Simulation summary

r²SCAN gives HoAu2In (space group Fm-3m) a superconducting critical temperature T_c at μ* = 0.10 without 4f magnetic moments of 2.1 K and a superconducting critical temperature T_c at μ* = 0.16 without 4f magnetic moments of 1.0 K. r²SCAN gives NiPt(CN)6 (space group Fm-3m) (at 300 K) a frequency at which the normalised accumulated lattice thermal conductivity for 100 nm crystallites reaches 50% of 70 1/cm and a frequency at which the normalised accumulated lattice thermal conductivity for 100 nm crystallites reaches 90% of 172 1/cm.